Calculated properties

formula	symmetry	case	method	result
TiTa	Cmmm	-2.4% uniaxial strain along [100], other dimensions held	PET-OMAD-S (machine-learned potential)	lowest optical phonon frequency at Γ (imaginary shown as negative) 29.82 cm⁻¹
AgCuGa2Se4	I-4	+1% biaxial strain in the (001) plane	PBEsol	volume per atom 23.2 A^3/atom
Ti3C2Ta	P63/mmc	-	LDA	electronic density of states near the Fermi level (within about 0.4 eV) 0.619 states/eV per atom
Sr2CaV2O7	I4/mmm	-	r2SCAN	largest local spin magnetic moment μ_spin 0.900 Bohr magnetons
Pb4S3Se	R-3m	at 3 GPa	PBE	volumetric strain -5.085 %
Ga3AlO6	Cm	+2% uniaxial strain along [010]	PBEsol	volume per atom 10.3 A^3/atom
BaSnTi2O6	Amm2	-	B3LYP	calculated lowest direct band-gap energy E_dir 2.703 eV
ZrTaSi	Ima2	-	MACE-MPA-0 (machine-learned potential)	volume per atom 17.7 A^3/atom
Cd2SSe	P-6m2	+1.2% biaxial strain in the (0001) plane	r2SCAN	ΔE vs. the undeformed cell 2.185 meV atom⁻¹; average in-plane stress (tensile positive) 1.468 GPa
Cs3V2O2F7	C2/c	-	PBE+U	volume per atom 19.9 A^3/atom
ScAlN2	P4/mmm	-	PBEsol	Hill shear modulus 178.1 GPa; VRH-averaged elastic modulus E 423.4 GPa; c11 487.6 GPa; c12 64.10 GPa; c13 132.9 GPa
TaNi2	I4/mmm	-	WC	electronic density of states near the Fermi level (within about 0.2 eV) 0.441 states/eV per atom; avg. Fermi velocity v_F 4.170 10⁵ m/s